LAK on r2SCAN geometries run on amorphous Ga-Zn mixed oxide with a molar Ga-to-Zn ratio of 1:2, Zn atom (bonded to 5 O; 3.25 Å from the defect) at interstitial H (charge -1; as a hydroxyl; nearest metals Zn at 2.4 Å, Zn at 2.4 Å, Ga at 2.5 Å, Zn at 2.9 Å and Zn at 3.1 Å) (remark: such values missed their lab check; a learned potential made the glass; metals trap two of the electrons, and in HSE06 such forms are almost never as stable as charge +1; includes a lasting rearrangement of the glass) finished: ⁶⁷Zn C_Q = -11.5 MHz
LAK on r2SCAN geometries run on amorphous Ga-Zn mixed oxide with a molar Ga-to-Zn ratio of 1:5, Zn atom (bonded to 4 O at 1.92 to 2.08 Å), defect-free, quenched sample 7 (remark: such values missed their lab check; a learned potential made the glass) finished: ⁶⁷Zn C_Q = -22.3 MHz
r2SCAN with semicore states run on amorphous Ga-Zn oxide (Ga:Zn = 1:1), Zn atom (bonded to 4 O at 1.86 to 2.12 Å), defect-free, quenched sample 4 (remark: such values missed their lab check; a learned potential made the glass) finished: ⁶⁷Zn C_Q = -28.6 MHz
r²SCAN run on a-InGaZnO (In:Ga:Zn = 2:1:3), Zn atom (bonded to 4 O; 3.64 Å from the defect) at an O vacancy holding one H (charge -1; as H on metal; the missing O was bonded to 2 In, 1 Ga and 1 Zn; nearest metals In at 1.8 Å, In at 2.2 Å, Ga at 2.4 Å, Zn at 2.8 Å and Zn at 3.4 Å) (remark: such values missed their lab check; a learned potential made the glass; it may ionize in a larger cell; metals trap two of the electrons, and in HSE06 such forms are almost never as stable as charge +1; includes a lasting rearrangement of the glass) finished: ⁶⁷Zn C_Q = 13.5 MHz, EFG tensor asymmetry = 0.73
HSE06 on r2SCAN geometries run on amorphous In-Zn oxide (In:Zn = 1:2), Zn atom (bonded to 5 O; to 4 O without the defect; 3.67 Å from the defect) at an O vacancy holding one H (charge -1; as H on metal; the missing O was bonded to 4 Zn; nearest metals Zn at 1.7 Å, Zn at 1.8 Å, Zn at 2.3 Å, Zn at 3.2 Å and Zn at 3.4 Å) (remark: such values missed their lab check; a learned potential made the glass; it may ionize in a larger cell; metals trap two of the electrons, and in HSE06 such forms are almost never as stable as charge +1; includes a lasting rearrangement of the glass) finished: ⁶⁷Zn C_Q = -21.4 MHz
r2SCAN with semicore states run on amorphous In-Zn oxide (In:Zn = 1:5), Zn atom (bonded to 5 O at 2.00 to 2.10 Å), defect-free, quenched sample 5 (remark: such values missed their lab check; a learned potential made the glass) finished: ⁶⁷Zn C_Q = 7.4 MHz
LAK on r2SCAN geometries run on amorphous In-Zn mixed oxide with a molar In-to-Zn ratio of 1:3, Zn atom (bonded to 4 O; 3.85 Å from the defect) at interstitial H (charge -1; as H on metal; nearest metals Zn at 1.6 Å, Zn at 1.7 Å, Zn at 2.8 Å, Zn at 3.1 Å and Zn at 3.2 Å) (remark: such values missed their lab check; a learned potential made the glass; usually not the lowest form at this charge; includes a lasting rearrangement of the glass; the sign means little, as η is near 1) finished: ⁶⁷Zn C_Q = 14.9 MHz
LAK on r2SCAN geometries run on a-InGaZnO (In:Ga:Zn = 1:1:2), Zn atom (bonded to 4 O; 3.99 Å from the defect) (the higher in coupling of 2 such) at interstitial H (charge -1; as H on metal; nearest metals Ga at 1.6 Å, In at 2.2 Å, Zn at 2.6 Å, Zn at 2.7 Å and Ga at 3.6 Å) (remark: such values missed their lab check; a learned potential made the glass; usually not the lowest form at this charge; includes a lasting rearrangement of the glass; the sign means little, as η is near 1) finished: ⁶⁷Zn C_Q = -15.7 MHz